Computed values

HfWO5 in Pmn21 (+1% biaxial strain in the (010) plane, other dimensions held) was studied in PBE0@PBE, where its theoretical VBM–CBM gap equals 2.99 eV.
Al5PAs4 in No. 160 was studied in r2SCAN, where its density ρ equals 3.456 g/cc, its mean nearest-neighbour distance equals 2.429 angstrom, its unit cell dimension a equals 3.985 angstrom, its cell parameter along the c axis equals 48.80 angstrom and its ⟨d⟩ from the Al site to its 4 NNs equals 2.440 angstrom.
Pt2SrBaO6 in No. 187 was studied in optB88-vdW (remark: doubtful: it includes the strain energy of another functional's geometry), where its formation enthalpy equals -1.80 eV per atom.
NiSi in No. 59 ((001) biaxial strain, ε∥ = +3.6%, ε⊥ = 0) was studied in PET-OMAD-S (machine-learned potential), where its energy difference ΔE with respect to the unstrained lattice equals 31.91 meV atom⁻¹ and its average in-plane stress (σxx + σyy)/2 (tensile > 0) equals 11.48 GPa.